Simulation summary

Al₆Fe₁₀B(112̄0) slab in P3̄1m by r²SCAN -> vacuum work function 4.42 eV
Sc3SeS2 in P-3m1 by r²SCAN -> minimum plasma frequency over polarization directions 4.64 eV, second-largest principal plasma energy ħω_p as a fraction of the largest 1, solar absorptivity of a planar surface 31 %, visible light transmittance of a film 200 nm thick 0.00 %, plasmonic figure of merit −ε′/ε″ at 555 nm 1.62, power reflection coefficient at 555 nm 64 %
Pt₃Te₂(101̄1) slab in R32 by r²SCAN -> vacuum work function 4.54 eV
HfNiF₆ in R3̄ by r²SCAN+U -> V/N 14.2 Å³ per atom